Simulation summary

optPBE-vdW gives Ca1 Rb1 Sb1 [#129] a ΔEf of -0.88 eV/atom.

RPA@r2SCAN gives Pd1 V1 [#10] a ΔEf of -0.25 eV/atom.

r2SCAN+D3(BJ) gives AgAsCO [P21/m] a ΔEf of -0.05 eV/atom.

PET-OMat-S (machine-learned potential) gives C3 V2 W2 [#44] a ΔEf of -0.24 eV/atom.

HSE06 predicts that F2 Te1 Th1 [#59] has a ΔEf of -3.17 eV/atom.

rVV10 predicts that Ag2 Bi1 Br4 Cl2 Na1 [#1] (remark: doubtful: it includes the strain energy of another functional's geometry) has a ΔEf of -1.01 eV/atom.

LDA predicts that Al2 Li1 [#225] has a ΔEf of 0.16 eV/atom.

PBEsol predicts that Cl6 Cs1 Cu1 Pd1 Rb1 [#119] has a ΔEf of -1.19 eV/atom.

WC gives MgCuF4 [P21/c] (remark: doubtful: it includes the strain energy of another functional's geometry) a ΔEf of -2.47 eV/atom.

HSE06 predicts that Ga1 Nb1 [#63] has a ΔEf of -0.44 eV/atom.

r2SCAN predicts that Al1 Ca2 Zn1 [#63] has a ΔEf of -0.26 eV/atom.

PBEsol gives Ge3 Pt4 Si1 Ti4 [#215] a ΔEf of -0.92 eV/atom.

LDA predicts that P4 W1 [#12] has a ΔEf of -0.26 eV/atom.

r2SCAN+D3(BJ)-ATM gives Lu5N4 [R-3m] a ΔEf of -1.87 eV/atom.

r2SCAN gives Cs1 Rh1 Te2 [#166] a ΔEf of -0.72 eV/atom.

PET-OMat-S (machine-learned potential) gives Ge1 Ni1 Ta1 [#186] a ΔEf of -0.34 eV/atom.

MS-B86bl predicts that C1 Cu1 Ti2 [#194] has a ΔEf of -0.44 eV/atom.

r2SCAN gives Ag1 Ga1 Sn1 Y1 [#47] a ΔEf of -0.45 eV/atom.

PET-OMAD-S (machine-learned potential) gives Mo1 Ta4 [#12] a ΔEf of -0.05 eV/atom.

r2SCAN predicts that K2Li2PtO4 [C2/m] has a ΔEf of -1.50 eV/atom.

SevenNet-0 (machine-learned potential) predicts that Hg2Zn4S3Se3 [P3m1] has a ΔEf of -0.53 eV/atom.

LDA predicts that AgZn2AlSO3 [Cm] has a ΔEf of -1.56 eV/atom.

r2SCAN gives Al3 Ga3 Ni4 Ta2 [#139] a ΔEf of -0.44 eV/atom.

optB88-vdW gives Mg1 Nb1 Pt2 [#123] a ΔEf of -0.80 eV/atom.

HSE06 gives In1 Nb1 Sc1 [#107] a ΔEf of -0.09 eV/atom.

r2SCAN predicts that Ag1 Mg2 Pd1 [#225] has a ΔEf of -0.47 eV/atom.

r2SCAN+D3(BJ) predicts that Ca1 Cl2 Cs2 I2 [#139] has a ΔEf of -2.36 eV/atom.

HSE06 predicts that B1 Ni1 Sc1 Zn2 [#123] has a ΔEf of -0.04 eV/atom.

r2SCAN gives D022 TaPt3 [I4/mmm] a ΔEf of -0.76 eV/atom.

HSE06 gives As1 Cd1 Ge1 P1 [#24] (remark: doubtful: it includes the strain energy of another functional's geometry) a ΔEf of -0.15 eV/atom.

r2SCAN predicts that Pt2SSe2Te [P3m1] (remark: doubtful: it includes the strain energy of another functional's geometry) has a ΔEf of -0.41 eV/atom.

r2SCAN predicts that Ag2 Al3 Hf1 Ni1 Ti2 [#38] has a ΔEf of -0.29 eV/atom.